First-principles data

Al1 Rb1 Sb2 (space group P-42₁m) by r2SCAN+rVV10 -> formation energy per atom -0.3 eV per atom
As1 Li1 Mn1 (space group P4/nmm) by DFT-HSE06 -> calculated band gap 1.4 eV
Cu2 K4 Sb3 Te8 (space group R3m) by DFT-r2SCAN -> formation energy per atom -0.6 eV per atom
Ca2 H1 Na1 O4 Si1 (space group P2₁) by DFT-r2SCAN -> calculated band gap 4.8 eV